formula; symmetry; method; remark; hole effective mass (harmonic mean over directions) [m₀]
Ba2SeF2; I4/mmm; GLLB-SC; doubtful; 1.252
Al2GaPO7; Cm; DFT-r2SCAN; doubtful; 3.479